Computed values

According to HSE06, Sb substituting for Bi in La3Cu3Bi4 (I-43d) (1 in 16) has a substitution energy of -0.42 eV.
According to r²SCAN, NaRhSe2 (R-3m) has a lattice constant a of 3.779 Å and a lattice constant c of 19.68 Å.
At the HSE06 level, the (10-11) facet of Pd4Ag (R-3m) (slab thickness = 9.5 Å) (remark: doubtful: it includes the strain energy of another functional's geometry) shows a surface energy of 1.35 J/m2.
At the PBEsol level, Li2AgAsSeS3 (Cm) shows a mean distance from S to its 4 nearest neighbours of 2.369 Å and a mean distance from Se to its 4 nearest neighbours of 2.492 Å.
According to PBEsol+U, the (110) facet of CuAsO4 (I41md) (slab thickness = 6.7 Å) has an electron affinity of 7.51 eV.
According to PBEsol, the (110) facet of ZrIrPdAl (F-43m) (slab thickness = 9.0 Å) has a surface energy of 1.67 J/m2.
At the r²SCAN level, the (010) facet of MgPb4Se5 (C2/m) (slab thickness = 8.4 Å) shows a surface energy of 0.30 J/m2.
At the PBEsol level, the (110) surface of CuAl4 (I4/mmm) (4.0 Å film) shows a calculated band gap of 0.00 eV.
According to HSE12s, CsYSnCl6 (P312) has a calculated band gap of 4.77 eV.
According to PBEsol+DMFT, PrFeSi (P4/nmm) has a largest lasting moment of a d shell in the paramagnet of 0.285 μB, a largest instantaneous moment of a d shell of 1.719 μB and a mass enhancement of the quasiparticles of 1.267.
According to HSE06, a neutral nickel vacancy (V_Ni) in HfNi2B2 (I4/mmm) (25-atom cell, chemical potentials of the pure elements) (remark: doubtful: it includes the strain energy of another functional's geometry) has a defect formation energy of 2.54 eV.
At the PBEsol level, Pt4Cu5 (I4/mmm) shows an energy of formation of -0.11 eV/atom.
At the r²SCAN+SOC level, the (110) surface of BaPdGa (P213) (9.6 Å film) shows a work function of 2.21 eV.
At the TASK level, YBiO2I2 (P4mm) shows a calculated widest gap near the Fermi level of 2.945 eV and a calculated gap between filled and empty levels of 2.945 eV.
At the r²SCAN level, CaCuBi (Pnma) (remark: doubtful: it relaxed to a cell whose proportions differ from the given one's by over 8%) shows a bulk modulus of 50 GPa.
According to PBEsol, SrSc2In3 (P4/mmm) has a volume of 24.7 Å³/atom.